crystal & case & theory & shortest bond from adsorbate N to surface Y [Å] & largest change in N-O bond length on adsorption [Å] \\
\hline
NO adsorbed on fluorinated bixbyite Y2O3(111), with 3.1 bridging F per nm² & coverage 0.52 per nm², intact & r²SCAN+rVV10 & 2.78 & 0.009 \\